Calculations on an O atom (bonded to 1 Ga and 2 Zn; 3.33 Å from the defect) at an O vacancy holding one H (charge +1; as H on metal; the missing O was bonded to 2 Ga and 2 Zn; nearest metals Ga at 1.8 Å, Ga at 1.9 Å, Zn at 2.6 Å, Zn at 3.3 Å and Zn at 3.6 Å) in a-InGaZnO₄ at a low density of 5.24 g/cm³ with HSE06 on r²SCAN geometries (remark: such values missed their lab check; a learned potential made the glass) yield a ¹⁷O QCC (C_Q) of -3.50 MHz.